DFT results

Cs2Te2 (Cmmm) | r2SCAN+rVV10 | formation energy from the elements -1.08 eV/atom
monoclinic Ta₂O₃BrCl₃ (C2/m) | HSE06 | calculated smallest valence-to-conduction band separation at the same k-point 3.58 eV